Computed values

SrZrTeO6 (P312), (0001) surface by r2SCAN meta-GGA => adsorption energy of H2O -1.13 eV
Nd₂Si₂O₇(101̄) (P2₁/c) by r2SCAN meta-GGA => adsorption energy of H2O -1.12 eV
CoSr₂Si₂O₇(101) (P4̄2₁m) by r2SCAN+U => adsorption energy of H2O -1.20 eV
V₂Ca₂O₇(001) (P1̄) by r2SCAN meta-GGA (remark: with the H2O split) => adsorption energy of H2O -0.86 eV